r²SCAN predicts that GaP (F-43m) with Sn on 6.25% of the Ga sites (1.5×10²¹ cm⁻³) (periodic array of neutral dopants, at the undoped r2SCAN lattice) (remark: the same calculation in HSE06 missed its lab check) has a change from spin-orbit coupling in the optical effective mass (undoped host with as many electrons in rigid bands) of 0.0 %. r²SCAN on r²SCAN+rVV10 geometries predicts that 2H-WS₂:Sb (P63/mmc, [Sb] = 7.7×10²⁰ cm⁻³, 2.08% of S sites) (regular array of neutral impurities in a bulk layered crystal clamped at its undoped r2SCAN+rVV10 lattice) (remark: the same calculation in HSE06 missed its lab check) has a change from spin-orbit coupling in the optical effective mass (undoped host with as many holes in rigid bands) of 0.0 %. r²SCAN gives S-substituted BAs (F-43m, 1.56% S occupancy on the As site, 5.7×10²⁰ cm⁻³) (host at its undoped r2SCAN lattice constants, with an ordered array of neutral impurities) (remark: the same calculation in HSE06 missed its lab check) a change from spin-orbit coupling in the optical effective mass (undoped host with as many electrons in rigid bands) of 0.0 %. r²SCAN gives MgZnO₂ (Pmc21) with 3.12% of the O sites occupied by Cl (1.3×10²¹ cm⁻³) (ordered alloy, periodic array of neutral dopants, site beside 2 Mg and 2 Zn, at the undoped r2SCAN lattice, site symmetry m) (remark: the same calculation in HSE06 missed its lab check; another form is close in energy, and other methods may prefer it) a change from spin-orbit coupling in the optical effective mass (undoped host with as many electrons in rigid bands) of 0.0 %. r²SCAN on r²SCAN+rVV10 geometries gives 2H-MoSe₂:Hf (P63/mmc, [Hf] = 6.7×10²⁰ cm⁻³, 4.17% of Mo sites) (regular array of neutral impurities in a bulk layered crystal clamped at its undoped r2SCAN+rVV10 lattice) (remark: the same calculation in HSE06 missed its lab check) a change from spin-orbit coupling in the optical effective mass (undoped host with as many holes in rigid bands) of 1 %. r²SCAN predicts that zinc-doped GaAlAs₂ (P-4m2) with [Zn_Al] = 1.4×10²¹ cm⁻³ (12.5% of that sublattice) (ordered alloy, periodically repeated neutral dopants, lattice constants fixed at the undoped r2SCAN values) (remark: the same calculation in HSE06 missed its lab check) has a change from spin-orbit coupling in the optical effective mass (undoped host with as many holes in rigid bands) of 19 %.